Simulation summary

crystal; case; method; remark; result
Cl abstraction from SiCl₃N(C(CH₃)(NCH₃))(CH₃)* by the Si-terminated NiSi₂(111) surface to give SiCl₂N(C(CH₃)(NCH₃))(CH₃)* and Cl*; -; harmonic transition-state theory on RPBE//rev-vdW-DF2; the saddle is mainly another motion than the bond's breaking; "log10 k_b (s⁻¹ per site, unit coverages) at 300 °C -1.3; log10 γ at 300 °C, γ = reaction probability per gas-surface collision -19.4"
the reaction AlH(N(CH3)3)* → Al(N(CH3)3)* + H* on Ni(111); -; harmonic transition-state theory on RPBE//rev-vdW-DF2; -; log10 k_b (s⁻¹ per site, unit coverages) at 300 °C 10.8
elementary step Al(CH₃)₂* + CuCl* → Al(CH₃)₂Cl* + Cu* on Al-terminated θ-CuAl₂(001); -; harmonic transition-state theory on rev-vdW-DF2; "this method missed its lab check on barriers; the surface itself rearranges; the saddle is only one stage's, and another may be higher; DFT didn't follow the whole path"; log10 k_b (s⁻¹ per site, unit coverages) at 300 °C 9.8
reaction C6H6* → cyclo[CCHCHCHCHCH]* + H* on Si-terminated tetragonal MoSi2(112) precovered with 16.9 Si per nm²; 1.24 nm² cell; harmonic transition-state theory on RPBE//rev-vdW-DF2; "the surface itself rearranges; the layer rearranges into a lower form than its reference; the layer has a lower arrangement that the search missed; counts from the reactant's rearranged layer; the top may be too high, as its layer is in a higher form than the reactant's"; log10 k_b (s⁻¹ per site, unit coverages) at 300 °C -12.1
Cl loss from adsorbed SiH₃Cl to give SiH₃* and Cl* on the Ni/Si termination of NiSi(111) in the presence of preadsorbed Si (2.6 atoms nm⁻²); 1.16 nm² cell; harmonic transition-state theory on RPBE//rev-vdW-DF2; "the path may rise further; only an estimate, as no saddle converged"; "log10 k_b (s⁻¹ per site, unit coverages) at 300 °C -2.1; log10 γ at 300 °C, γ = reaction probability per gas-surface collision -12.4"
*N₂H₄ + *Cl → *NH₂NH + *HCl on Ir(111); -; harmonic transition-state theory on r2SCAN+rVV10//rev-vdW-DF2; the same calculation in rev-vdW-DF2 missed its lab check on barriers; log10 k_b (s⁻¹ per site, unit coverages) at 300 °C 9.2
reaction Co(Cp)* + H* → Co* + CpH* on Al/Co-terminated CoAl(110); -; harmonic transition-state theory on optB88-vdW//rev-vdW-DF2; "the same calculation in rev-vdW-DF2 missed its lab check on barriers; the program warned about an electronic state; the saddle is only one stage's, and another may be higher; the barrier may be too low, as DFT didn't follow the whole path; DFT didn't follow the whole path"; log10 k_b (s⁻¹ per site, unit coverages) at 300 °C 4.7
CH₃N* → CH₃* + N* on the Si-terminated C54-TiSi₂(111) surface; -; harmonic transition-state theory on optB88-vdW//rev-vdW-DF2; "the same calculation in rev-vdW-DF2 missed its lab check on barriers; a lower minimum than the products' lies just after the saddle"; log10 k_b (s⁻¹ per site, unit coverages) at 300 °C -3.5
reaction Ru(dmbd)(CO)3* → Ru(dmbd)(CO)2* + CO* on Al-terminated RuAl(100); dmbd: 2,3-dimethylbutadiene; harmonic transition-state theory on RPBE//rev-vdW-DF2; -; "log10 k_b (s⁻¹ per site, unit coverages) at 300 °C -6.6; log10 γ at 300 °C, γ = reaction probability per gas-surface collision -16.7"
the reaction Al(N(CH3)2)I* → AlI* + N(CH3)2* on Al-terminated Al3Ta(110); -; harmonic transition-state theory on RPBE//rev-vdW-DF2; the surface itself rearranges; log10 k_b (s⁻¹ per site, unit coverages) at 300 °C 9.1
elementary step CCCCC* → CCCC* + C* on Al₃Sc(111) with mixed Al/Sc termination; -; harmonic transition-state theory on optB88-vdW//rev-vdW-DF2; "the same calculation in rev-vdW-DF2 missed its lab check on barriers; an adsorbed atom has sunk below the surface"; log10 k_b (s⁻¹ per site, unit coverages) at 300 °C -0.5
reaction Mo(CH2CHCH2)Cp(CO)* → MoCp(CO)* + CH2CHCH2* on Mo(110); -; harmonic transition-state theory on RPBE//rev-vdW-DF2; close to its periodic image, so may depend on the cell's size; log10 k_b (s⁻¹ per site, unit coverages) at 300 °C 9.9